First-principles data

When the reaction MoCl5 → MoCl4* + Cl* at a full inhibitor layer of benzoic acid (bound by PhCOOH → C7H5O2* + ½ H2; 2.0 per nm²) on Mo (110), bare (1.54 nm² cell, gas at 10 Pa) is calculated with transition-state theory on rev-vdW-DF2//r2SCAN+rVV10 (remark: not checked against measurements; the product can fall back, so it assumes a further step that takes 1 s; with estimated vibrations), the log10(r$_{net}$ / s⁻¹) per site at 250 °C, competing reactions neglected is -5.0, the log10(r$_{net}$ / s⁻¹) per site at 400 °C, competing reactions neglected is -4.4 and the log10(r$_{net}$ / s⁻¹) per site at 550 °C, competing reactions neglected is -6.1. When the reaction O-H* + Ru(tmm)(CO)3 → O-Ru(CO)3(tmm·H)* (Ru(tmm)(CO)3 = tricarbonyl(trimethylenemethane)ruthenium) at a full inhibitor layer of pyridine (bound by pyridine → C5H4N* + H*; 2.0 per nm²), less one molecule per cell, on OH-terminated a-MoO$_{3}$ (4.1 OH/nm²) as a model for molybdenum native oxide (1.46 nm² cell, gas at 10 Pa) is calculated with transition-state theory on rev-vdW-DF2//r2SCAN+rVV10 (remark: not checked against measurements; a structure isn't fully relaxed; from a constrained structure, not a true saddle; one patch of a glass that a learned potential made; the product can fall back, so it assumes a further step that takes 1 s; with estimated vibrations), the log10(r$_{net}$ / s⁻¹) per site at 150 °C, competing reactions neglected is -5.6, the log10(r$_{net}$ / s⁻¹) per site at 250 °C, competing reactions neglected is -7.1 and the log10(r$_{net}$ / s⁻¹) per site at 350 °C, competing reactions neglected is -8.1. We ran transition-state theory on r2SCAN+rVV10 on the reaction Ru(tmm)(CO)3 → Ru(tmm)(CO)2* + CO* (Ru(tmm)(CO)3 = tricarbonyl(trimethylenemethane)ruthenium) at a full inhibitor layer of 1,3-dimethylimidazol-2-ylidene (bound by IMe → C5H7N2* + ½ H2; 3.4 per nm²), less one molecule per cell, on clean TiN(100) (1.78 nm² cell, gas at 10 Pa) (remark: not checked against measurements; a higher saddle may lie on the way; an unconfirmed saddle; its electronic state is in doubt; the product can fall back, so it assumes a further step that takes 1 s; with estimated vibrations) and found that its log10(r$_{net}$ / s⁻¹) per site at 150 °C, competing reactions neglected is -11.6, its log10(r$_{net}$ / s⁻¹) per site at 250 °C, competing reactions neglected is -12.0 and its log10(r$_{net}$ / s⁻¹) per site at 350 °C, competing reactions neglected is -12.2. We ran transition-state theory on optB88-vdW//r2SCAN+rVV10 on the reaction Cu(hfac)2 → Cu(hfac)* + hfac* (Cu(hfac)2 = bis(hexafluoroacetylacetonato)copper) at a full inhibitor layer of aniline (bound by aniline → C6H6N* + ½ H2; 1.9 per nm²), less one molecule per cell, on bare Ru(0001) (1.57 nm² cell, gas at 10 Pa) (remark: not checked against measurements; from a constrained structure, not a true saddle; with estimated vibrations) and found that its log10(r$_{net}$ / s⁻¹) per site at 150 °C, competing reactions neglected is 4.1, its log10(r$_{net}$ / s⁻¹) per site at 250 °C, competing reactions neglected is 3.9 and its log10(r$_{net}$ / s⁻¹) per site at 350 °C, competing reactions neglected is 3.7. When the reaction MoCp2H2 → C10H11Mo* + H* (by C-H scission; MoCp2H2 = bis(cyclopentadienyl)dihydridomolybdenum) at a full inhibitor layer of butanethiol (bound by BuSH → C4H9S* + ½ H2; 6.1 per nm²) on W (110), bare (1.48 nm² cell, gas at 10 Pa) is calculated with transition-state theory on optB88-vdW//r2SCAN+rVV10 (remark: not checked against measurements; from a constrained structure, not a true saddle; the final products' energy is unknown; with estimated vibrations), the log10(r$_{net}$ / s⁻¹) per site at 150 °C, competing reactions neglected is -68.4, the log10(r$_{net}$ / s⁻¹) per site at 250 °C, competing reactions neglected is -55.5 and the log10(r$_{net}$ / s⁻¹) per site at 350 °C, competing reactions neglected is -46.7. We ran transition-state theory on optB88-vdW//r2SCAN+rVV10 on the reaction O-[C3H9Si]* + TiI4 → O-TiI3* + [C3H9Si]I at a full inhibitor layer of (dimethylamino)trimethylsilane (bound by SiMe3(NMe2) + H* → SiC3H9* + C2H7N; 0.7 per nm²) on amorphous SiO$_{2}$ with a methylated surface, used as a model of SiOCH, having 2.8 Si-CH$_{3}$ and 1.4 OH per square nanometer (1.45 nm² cell, gas at 10 Pa) (remark: not checked against measurements; one patch of a glass that a learned potential made; the slab may have a lower form; with estimated vibrations) and found that its log10(r$_{net}$ / s⁻¹) per site at 250 °C, competing reactions neglected is -14.1, its log10(r$_{net}$ / s⁻¹) per site at 400 °C, competing reactions neglected is -11.1 and its log10(r$_{net}$ / s⁻¹) per site at 550 °C, competing reactions neglected is -9.1. We ran transition-state theory on optB88-vdW//r2SCAN+rVV10 on the reaction Ge-H* + MoO2Cl2 → Ge-(MoO2Cl2·H)* on Si$_{0.5}$Ge$_{0.5}$(100)-(2×1) with the dangling bond of each dimer atom saturated by one H (1.22 nm² cell, gas at 10 Pa) (remark: r2SCAN+rVV10 missed its lab check on sticking probabilities; one random arrangement of the alloy; the product can fall back, so it assumes a further step that takes 1 s; with estimated vibrations) and found that its log10(r$_{net}$ / s⁻¹) per site at 150 °C, competing reactions neglected is -11.0, its log10(r$_{net}$ / s⁻¹) per site at 250 °C, competing reactions neglected is -11.5, its log10(r$_{net}$ / s⁻¹) per site at 350 °C, competing reactions neglected is -11.8 and its log10(r$_{net}$ / s⁻¹) per site at 450 °C, competing reactions neglected is -12.0. When the reaction [C6H5N]H* + MoO2(acac)2 → [C6H5N]MoO2(acac)* + Hacac (MoO2(acac)2 = bis(acetylacetonato)dioxomolybdenum) at a full inhibitor layer of aniline (bound by aniline + OH* → C6H6N* + H2O; 4.5 per nm²), less one molecule per cell, on amorphous Al2O3 with 7.2 OH per nm² (1.11 nm² cell, gas at 10 Pa) is calculated with transition-state theory on HSE06-D3(BJ)//r2SCAN+rVV10 (remark: not checked against measurements; crowded by its periodic images; one patch of a glass that a learned potential made; the slab has a lower form; with estimated vibrations), the log10(r$_{net}$ / s⁻¹) per site at 150 °C, competing reactions neglected is -14.5, the log10(r$_{net}$ / s⁻¹) per site at 250 °C, competing reactions neglected is -12.6 and the log10(r$_{net}$ / s⁻¹) per site at 350 °C, competing reactions neglected is -11.3. When the reaction N-H* + MoCp2H2 → N-MoH(C5H5)2* + H2 (MoCp2H2 = bis(cyclopentadienyl)dihydridomolybdenum) at a full inhibitor layer of acetic acid (bound by AcOH + NH2* → C2H3O2* + NH3; 4.3 per nm²), less one molecule per cell, on amorphous Si$_{3}$N$_{4}$ with 4.3×10¹⁴ cm⁻² NH$_{2}$ and 4.3×10¹⁴ cm⁻² NH (1.16 nm² cell, gas at 10 Pa) is calculated with transition-state theory on r2SCAN+rVV10 (remark: not checked against measurements; a structure isn't fully relaxed; from a constrained structure, not a true saddle; its edge-sharing tetrahedra may be unusually reactive; one patch of a glass that a learned potential made; the slab has a lower form; with estimated vibrations), the log10(r$_{net}$ / s⁻¹) per site at 150 °C, competing reactions neglected is -30.9, the log10(r$_{net}$ / s⁻¹) per site at 250 °C, competing reactions neglected is -25.3 and the log10(r$_{net}$ / s⁻¹) per site at 350 °C, competing reactions neglected is -21.5. When the reaction Ru(PhEt)(Et-chd·H)* + H2 → Ru(Et-chd·H)(H2)* + PhEt (with further changes of bonds, with the co-reactant's H-H bond parted) on hydroxylated monoclinic ZrO2(-111), with 4.5 bridging OH per nm², carrying the product of O-H* + Ru(PhEt)(Et-chd) → O-Ru(PhEt)(Et-chd·H)* (1.33 nm² cell, gas at 10 Pa) is calculated with transition-state theory on r2SCAN+rVV10 (remark: not checked against measurements; a lower path may exist; an unconfirmed saddle; other bonds change too; the saddle may be that of another motion; with estimated vibrations), the log10(r$_{net}$ / s⁻¹) per site at 150 °C, competing reactions neglected is -12.0, the log10(r$_{net}$ / s⁻¹) per site at 250 °C, competing reactions neglected is -9.2, the log10(r$_{net}$ / s⁻¹) per site at 350 °C, competing reactions neglected is -7.3 and the log10(r$_{net}$ / s⁻¹) per site at 450 °C, competing reactions neglected is -6.0. We ran transition-state theory on rev-vdW-DF2//r2SCAN+rVV10 on the reaction O-H* + Ru(EtCp)2 → O-Ru(EtCp)* + EtCpH (Ru(EtCp)2 = bis(ethylcyclopentadienyl)ruthenium) at a full inhibitor layer of (dimethylamino)trimethylsilane (bound by SiMe3(NMe2) + H* → SiC3H9* + C2H7N; 2.8 per nm²) on (0001) surface of wurtzite CoO bearing 5.7 bridging OH groups per square nanometre, representing cobalt native oxide (1.40 nm² cell, gas at 10 Pa) (remark: not checked against measurements; from a constrained structure, not a true saddle; the final products' energy is unknown; this method nearly closes the oxide's gap; with estimated vibrations) and found that its log10(r$_{net}$ / s⁻¹) per site at 150 °C, competing reactions neglected is -59.7, its log10(r$_{net}$ / s⁻¹) per site at 250 °C, competing reactions neglected is -48.5 and its log10(r$_{net}$ / s⁻¹) per site at 350 °C, competing reactions neglected is -40.9. When the reaction O-H* + Hf(NMe2)4 → O-Hf(NMe2)3* + HNMe2 (Hf(NMe2)4 = tetrakis(dimethylamido)hafnium) at a full inhibitor layer of phenylphosphonic acid (bound by PhPO3H2 + OH* → PC6H5O3* + H* + H2O; 3.3 per nm²), less one molecule per cell, on a-HfO$_{2}$ slab with 6.7 surface OH per nm² (1.19 nm² cell, gas at 10 Pa) is calculated with transition-state theory on ωB97M-V//r2SCAN+rVV10 (remark: not checked against measurements; one patch of a glass that a learned potential made; with estimated vibrations), the log10(r$_{net}$ / s⁻¹) per site at 150 °C, competing reactions neglected is 2.4, the log10(r$_{net}$ / s⁻¹) per site at 250 °C, competing reactions neglected is 0.9 and the log10(r$_{net}$ / s⁻¹) per site at 350 °C, competing reactions neglected is -0.1. When the reaction MoOF3* + H2 → MoHF3(OH)* on Cu2O(100) with 5.6 bridging OH per nm² (a model of copper's native oxide), carrying the product of O-H* + MoOF4 → O-MoOF3* + HF (1.43 nm² cell, gas at 10 Pa) is calculated with transition-state theory on r2SCAN+rVV10 (remark: not checked against measurements; the precursor's own reaction is doubtful; the product can fall back, so it assumes a further step that takes 1 s; with estimated vibrations), the log10(r$_{net}$ / s⁻¹) per site at 150 °C, competing reactions neglected is -24.6, the log10(r$_{net}$ / s⁻¹) per site at 250 °C, competing reactions neglected is -22.1, the log10(r$_{net}$ / s⁻¹) per site at 350 °C, competing reactions neglected is -20.4 and the log10(r$_{net}$ / s⁻¹) per site at 450 °C, competing reactions neglected is -19.3. When the reaction [C5H4N]* + Ru(tmm)(CO)3 → [C5H4N]Ru(tmm)(CO)2* + CO (Ru(tmm)(CO)3 = tricarbonyl(trimethylenemethane)ruthenium) at a full inhibitor layer of pyridine (bound by pyridine → C5H4N* + ½ H2; 4.7 per nm²) on bare Cu(111) (1.48 nm² cell, gas at 10 Pa) is calculated with transition-state theory on optB88-vdW//r2SCAN+rVV10 (remark: not checked against measurements; from a constrained structure, not a true saddle; the final products' energy is unknown; with estimated vibrations), the log10(r$_{net}$ / s⁻¹) per site at 150 °C, competing reactions neglected is -29.6, the log10(r$_{net}$ / s⁻¹) per site at 250 °C, competing reactions neglected is -24.2 and the log10(r$_{net}$ / s⁻¹) per site at 350 °C, competing reactions neglected is -20.4. We ran transition-state theory on optB88-vdW//r2SCAN+rVV10 on the reaction Hf(NMe2)4 → C8H23HfN4* + H* (by C-H scission; Hf(NMe2)4 = tetrakis(dimethylamido)hafnium) at a full inhibitor layer of butanal (bound by butanal → C4H7O* + H*; 3.8 per nm²) on clean C54-TiSi$_{2}$(001) (1.57 nm² cell, gas at 10 Pa) (remark: not checked against measurements; a product has no bond to the surface, and might desorb; an unconfirmed saddle; assumes that the H is carried off; the inhibitors move aside, over an unknown barrier; the slab has a lower form; with estimated vibrations) and found that its log10(r$_{net}$ / s⁻¹) per site at 150 °C, competing reactions neglected is -3.9, its log10(r$_{net}$ / s⁻¹) per site at 250 °C, competing reactions neglected is -4.5 and its log10(r$_{net}$ / s⁻¹) per site at 350 °C, competing reactions neglected is -5.0. When the reaction Si-H* + HfCp(NMe2)3 → Si-Hf(C5H5)(NMe2)2* + HNMe2 (HfCp(NMe2)3 = (cyclopentadienyl)tris(dimethylamido)hafnium) on (0001)-oriented 4H-SiC whose topmost Si atoms each carry one chemisorbed H (0.98 nm² cell, gas at 10 Pa) is calculated with transition-state theory on rev-vdW-DF2//r2SCAN+rVV10 (remark: this method missed its lab check on sticking probabilities; from a constrained structure, not a true saddle; on the hexagonally stacked one of this polytype's two terraces; with estimated vibrations), the log10(r$_{net}$ / s⁻¹) per site at 150 °C, competing reactions neglected is -19.7, the log10(r$_{net}$ / s⁻¹) per site at 250 °C, competing reactions neglected is -16.7, the log10(r$_{net}$ / s⁻¹) per site at 350 °C, competing reactions neglected is -14.7 and the log10(r$_{net}$ / s⁻¹) per site at 450 °C, competing reactions neglected is -13.2.